Calculated properties

crystal  symmetry  functional  enthalpy of formation [eV atom⁻¹]
orthorhombic V3Fe5  Cmmm  r²SCAN  -0.07